DFT results

Task: estimate the RPBE//rev-vdW-DF2 result for the reaction Ni(iPr-amd)2(g) + Si2H6(g) → NiSi2(s) + 2 CH3CH(CH3)NC(CH3)NC(CH3)CH3(g) + 4 H2(g) (iPr-amd: N,N'-diisopropylacetamidinate) (remark: this method missed its lab check, putting depositions too far uphill).
Answer: ΔEel for the reaction -0.99 eV, ΔG at 200 °C with each gas at 1 bar -4.00 eV, ΔG at 300 °C with each gas at 1 bar -4.54 eV and ΔG at 400 °C with each gas at 1 bar -5.08 eV

Task: estimate the RPBE//rev-vdW-DF2 result for the reaction Nb(CH3O)5(g) + 2 SiH3N(CH3)2(g) → NbSi2(s) + 2 CH3NCH2(g) + 5 CO(g) + 23/2 H2(g) (remark: this method missed its lab check, putting depositions too far uphill).
Answer: ΔEel for the reaction 10.60 eV, ΔG at 200 °C with each gas at 1 bar -1.14 eV, ΔG at 300 °C with each gas at 1 bar -3.10 eV and ΔG at 400 °C with each gas at 1 bar -5.08 eV

Task: estimate the optB88-vdW//rev-vdW-DF2 result for the reaction Rh(acac)3(g) + 3/2 H2(g) → Rh(s) + 3 CH3CCH(g) + 3 CH2CO(g) + 3 H2O(g) (acac: acetylacetonate) (remark: this method missed its lab check, putting depositions too far uphill).
Answer: ΔEel for the reaction 9.52 eV, ΔG at 200 °C with each gas at 1 bar 3.42 eV, ΔG at 300 °C with each gas at 1 bar 2.25 eV and ΔG at 400 °C with each gas at 1 bar 1.09 eV

Q: What does rev-vdW-DF2 give for the reaction MoO2Cl2(g) + 5 SiH2I2(g) → MoSi2(s) + SiCl2(g) + 2 SiO(g) + 5 H2(g) + 5 I2(g) (remark: this method missed its lab check, putting depositions too far uphill)?
A: The ΔEel for the reaction is 7.87 eV, the ΔG at 200 °C with each gas at 1 bar is 3.73 eV, the ΔG at 300 °C with each gas at 1 bar is 2.95 eV and the ΔG at 400 °C with each gas at 1 bar is 2.16 eV.

Task: estimate the optB88-vdW//rev-vdW-DF2 result for the reaction Ta(N(CH3)2)5(g) + 3/2 [AlI3]2(g) + 2 H2(g) → Al3Ta(s) + 5 CH3NCH2(g) + 9 HI(g) (remark: this method missed its lab check, putting depositions too far uphill).
Answer: ΔEel for the reaction 16.34 eV, ΔG at 200 °C with each gas at 1 bar 8.29 eV, ΔG at 300 °C with each gas at 1 bar 6.86 eV and ΔG at 400 °C with each gas at 1 bar 5.44 eV

Q: What does optB88-vdW//rev-vdW-DF2 give for the reaction 2 Al(CH3)3(g) + 1/2 [CoCl2]2(g) + H2(g) → Co(s) + 2 Al(CH3)2Cl(g) + 2 CH4(g) (remark: this method missed its lab check, putting depositions too far uphill)?
A: The ΔEel for the reaction is -4.33 eV, the ΔG at 200 °C with each gas at 1 bar is -4.20 eV, the ΔG at 300 °C with each gas at 1 bar is -4.22 eV and the ΔG at 400 °C with each gas at 1 bar is -4.22 eV.

Task: estimate the optB88-vdW//rev-vdW-DF2 result for the reaction TaBr5(g) + 9/2 SiH3N(CH3)2(g) → TaSi2(s) + 9/2 CH3NCH2(g) + 5/2 SiBr2(g) + 9 H2(g) (remark: this method missed its lab check, putting depositions too far uphill).
Answer: ΔEel for the reaction 8.85 eV, ΔG at 200 °C with each gas at 1 bar 1.22 eV, ΔG at 300 °C with each gas at 1 bar -0.12 eV and ΔG at 400 °C with each gas at 1 bar -1.48 eV

Task: estimate the rev-vdW-DF2 result for the reaction Ti(C6H6)2(g) + 9/2 [AlH(CH3)2]2(g) → Al3Ti(s) + 6 Al(CH3)3(g) + 2 C6H6(g) + 9/2 H2(g) (remark: this method missed its lab check, putting depositions too far uphill).
Answer: ΔEel for the reaction 1.41 eV, ΔG at 200 °C with each gas at 1 bar -3.52 eV, ΔG at 300 °C with each gas at 1 bar -4.48 eV and ΔG at 400 °C with each gas at 1 bar -5.43 eV

Q: What does rev-vdW-DF2 give for the reaction Ir(cod)Cp(g) + 13 NH3(g) → Ir(s) + 13 HCN(g) + 43/2 H2(g) (cod: 1,5-cyclooctadiene) (remark: this method missed its lab check, putting depositions too far uphill)?
A: The ΔEel for the reaction is 27.40 eV, the ΔG at 200 °C with each gas at 1 bar is 9.03 eV, the ΔG at 300 °C with each gas at 1 bar is 6.24 eV and the ΔG at 400 °C with each gas at 1 bar is 3.40 eV.

Q: What does optB88-vdW//rev-vdW-DF2 give for the reaction MoCl5(g) + 5 Zn(C2H5)2(g) → Mo(s) + 5 Zn(C2H5)Cl(g) + 5 C2H4(g) + 5/2 H2(g) (remark: this method missed its lab check, putting depositions too far uphill)?
A: The ΔEel for the reaction is 0.03 eV, the ΔG at 200 °C with each gas at 1 bar is -4.87 eV, the ΔG at 300 °C with each gas at 1 bar is -5.74 eV and the ΔG at 400 °C with each gas at 1 bar is -6.61 eV.

Task: estimate the optB88-vdW//rev-vdW-DF2 result for the reaction Ru(PhEt)(chd)(g) + 11 O2(g) → Ru(s) + C6H6(g) + 8 CO2(g) + 6 H2O(g) (PhEt: ethylbenzene, chd: 1,3-cyclohexadiene) (remark: this method missed its lab check, putting depositions too far uphill).
Answer: ΔEel for the reaction -46.02 eV, ΔG at 200 °C with each gas at 1 bar -47.74 eV, ΔG at 300 °C with each gas at 1 bar -48.14 eV and ΔG at 400 °C with each gas at 1 bar -48.55 eV

Q: What does RPBE//rev-vdW-DF2 give for the reaction Ti(CH3CH(CH3)O)4(g) + 2 SiCl4(g) + 2 H2(g) → TiSi2(s) + 4 CH3C(CH3)O(g) + 8 HCl(g) (remark: this method missed its lab check, putting depositions too far uphill)?
A: The ΔEel for the reaction is 9.89 eV, the ΔG at 200 °C with each gas at 1 bar is 3.85 eV, the ΔG at 300 °C with each gas at 1 bar is 2.74 eV and the ΔG at 400 °C with each gas at 1 bar is 1.63 eV.

Q: What does RPBE//rev-vdW-DF2 give for the reaction CoCp2(g) → Co(s) + 15/2 C(s) + 5/2 CH4(g) (remark: this method missed its lab check, putting depositions too far uphill)?
A: The ΔEel for the reaction is -3.97 eV, the ΔG at 200 °C with each gas at 1 bar is -4.63 eV, the ΔG at 300 °C with each gas at 1 bar is -4.75 eV and the ΔG at 400 °C with each gas at 1 bar is -4.87 eV.

Task: estimate the rev-vdW-DF2 result for the reaction 2 Ru(chd)(CO)3(g) + 9 SiH2Cl2(g) → Ru2Si3(s) + 2 C6H6(g) + 6 SiHCl3(g) + 6 CO(g) + 8 H2(g) (chd: 1,3-cyclohexadiene) (remark: this method missed its lab check, putting depositions too far uphill).
Answer: ΔEel for the reaction 1.41 eV, ΔG at 200 °C with each gas at 1 bar -5.89 eV, ΔG at 300 °C with each gas at 1 bar -7.20 eV and ΔG at 400 °C with each gas at 1 bar -8.51 eV

Task: estimate the r2SCAN+rVV10//rev-vdW-DF2 result for the reaction Ni(CH2CHCH2)2(g) → Ni(s) + 3 C2H2(g) + 2 H2(g) (remark: this method missed its lab check, putting depositions too far uphill).
Answer: ΔEel for the reaction 6.66 eV, ΔG at 200 °C with each gas at 1 bar 3.32 eV, ΔG at 300 °C with each gas at 1 bar 2.75 eV and ΔG at 400 °C with each gas at 1 bar 2.17 eV

Task: estimate the r2SCAN+rVV10//rev-vdW-DF2 result for the reaction Al3Sc(s) + Al(CH3)3(g) → Al4C3(s) + ScH2(s) + 7/2 H2(g) (remark: this method missed its lab check, putting depositions too far uphill).
Answer: ΔEel for the reaction -0.65 eV, ΔG at 200 °C with each gas at 1 bar -2.11 eV, ΔG at 300 °C with each gas at 1 bar -2.25 eV and ΔG at 400 °C with each gas at 1 bar -2.40 eV

Q: What does r2SCAN+rVV10//rev-vdW-DF2 give for the reaction 3 MoH2Cp2(g) + SiCl4(g) + 8 H2(g) → Mo3Si(s) + 3 CpH(g) + 15/2 C2H4(g) + 4 HCl(g) (remark: this method missed its lab check, putting depositions too far uphill)?
A: The ΔEel for the reaction is 2.16 eV, the ΔG at 200 °C with each gas at 1 bar is -0.12 eV, the ΔG at 300 °C with each gas at 1 bar is -0.81 eV and the ΔG at 400 °C with each gas at 1 bar is -1.47 eV.

Task: estimate the optB88-vdW//rev-vdW-DF2 result for the reaction Co(EtCp)2(g) + 2 SiH3CH3(g) → CoSi2(s) + 2 cyclo[C(CHCH3)CHCHCHCH](g) + C2H4(g) + 5 H2(g) (remark: this method missed its lab check, putting depositions too far uphill).
Answer: ΔEel for the reaction 2.30 eV, ΔG at 200 °C with each gas at 1 bar -1.23 eV, ΔG at 300 °C with each gas at 1 bar -1.84 eV and ΔG at 400 °C with each gas at 1 bar -2.47 eV

Q: What does rev-vdW-DF2 give for the reaction 7/12 WSi2(s) + SiH3N(CH3)2(g) → 1/4 Si3N4(s) + 17/12 SiC(s) + 7/12 WC(s) + 9/2 H2(g) (remark: not checked against measurements)?
A: The ΔEel for the reaction is -1.58 eV, the ΔG at 200 °C with each gas at 1 bar is -3.85 eV, the ΔG at 300 °C with each gas at 1 bar is -4.18 eV and the ΔG at 400 °C with each gas at 1 bar is -4.51 eV.

Q: What does optB88-vdW//rev-vdW-DF2 give for the reaction 3 RhF6(g) + 17/2 SiH3N(CH3)2(g) → Rh3Si4(s) + 9/2 SiF4(g) + 17/2 HN(CH3)2(g) + 17/2 H2(g) (remark: this method missed its lab check, putting depositions too far uphill)?
A: The ΔEel for the reaction is -47.39 eV, the ΔG at 200 °C with each gas at 1 bar is -52.26 eV, the ΔG at 300 °C with each gas at 1 bar is -53.32 eV and the ΔG at 400 °C with each gas at 1 bar is -54.38 eV.

Q: What does optB88-vdW//rev-vdW-DF2 give for the reaction Ni(dmap)2(g) + SiH3N(CH3)2(g) → NiSi(s) + 2 CH3N(CH3)CH2C(CH3)O(g) + CH3NCH2(g) + 3 H2(g) (dmap: 1-dimethylamino-2-propoxide) (remark: this method missed its lab check, putting depositions too far uphill)?
A: The ΔEel for the reaction is 1.56 eV, the ΔG at 200 °C with each gas at 1 bar is -2.04 eV, the ΔG at 300 °C with each gas at 1 bar is -2.67 eV and the ΔG at 400 °C with each gas at 1 bar is -3.30 eV.

Task: estimate the r2SCAN+rVV10//rev-vdW-DF2 result for the reaction Pt(PF3)4(g) + SiH4(g) → PtSi(s) + 4 PF3(g) + 2 H2(g) (remark: this method missed its lab check, putting depositions too far uphill).
Answer: ΔEel for the reaction 0.96 eV, ΔG at 200 °C with each gas at 1 bar -2.10 eV, ΔG at 300 °C with each gas at 1 bar -2.68 eV and ΔG at 400 °C with each gas at 1 bar -3.24 eV

Task: estimate the RPBE//rev-vdW-DF2 result for the reaction 3 Al3Ti(s) + Ti(N(CH3)2)2Cl2(g) → 2 AlN(s) + 4 TiC(s) + 19/3 Al(s) + 1/3 [AlCl3]2(g) + 6 H2(g) (remark: this method missed its lab check, putting depositions too far uphill).
Answer: ΔEel for the reaction -3.08 eV, ΔG at 200 °C with each gas at 1 bar -7.06 eV, ΔG at 300 °C with each gas at 1 bar -7.60 eV and ΔG at 400 °C with each gas at 1 bar -8.15 eV

Task: estimate the rev-vdW-DF2 result for the reaction ScCp2Cl(g) + 2 [AlCl3]2(g) + 7 H2(g) → Al3Sc(s) + AlCl(g) + 2 CpH(g) + 12 HCl(g) (remark: this method missed its lab check, putting depositions too far uphill).
Answer: ΔEel for the reaction 17.36 eV, ΔG at 200 °C with each gas at 1 bar 13.62 eV, ΔG at 300 °C with each gas at 1 bar 12.84 eV and ΔG at 400 °C with each gas at 1 bar 12.08 eV

Task: estimate the r2SCAN+rVV10//rev-vdW-DF2 result for the reaction 15/2 Mo3Si(s) + Mo(N(CH3)2)4(g) → 3/2 Mo5Si3(s) + Si3N4(s) + 8 Mo2C(s) + 12 H2(g) (remark: this method missed its lab check, putting depositions too far uphill).
Answer: ΔEel for the reaction -4.56 eV, ΔG at 200 °C with each gas at 1 bar -12.96 eV, ΔG at 300 °C with each gas at 1 bar -14.15 eV and ΔG at 400 °C with each gas at 1 bar -15.38 eV